Simulation summary

When HfTi3CrC5 [R3m, no. 160] (-0.75% biaxial strain parallel to (0001)) is calculated with r²SCAN, the volume is 10.1 Å³ per atom.
We ran HSE on MgGeAs2 [I-42d] (-1.2% biaxial strain in the (100) plane) and found that its volume is 24.3 Å³ per atom.